Ga5AlP2As4 (Pmm2) | PBEsol | electron effective mass: 0.07 mₑ